Simulation summary

We ran transition-state theory on rev-vdW-DF2//r2SCAN+rVV10 (no better than guessing on published processes) on the initial uptake of tetrakis(dimethylamido)hafnium with no inhibitor on bare W(110) versus 4H-SiC(0001), with one OH on each top Si atom (precursor at 10 Pa) (remark: this method missed its lab check on sticking probabilities; first steps on ideal surfaces, not a film's selectivity; this approach missed its lab check on selectivity; uptake on W(110) may be too high; uptake on hydroxylated SiC may be too high) and found that its decades of uptake selectivity, W(110) over hydroxylated SiC, at 150 °C is 1.1, its decades of uptake selectivity, W(110) over hydroxylated SiC, at 250 °C is 3.1 and its decades of uptake selectivity, W(110) over hydroxylated SiC, at 350 °C is 4.4.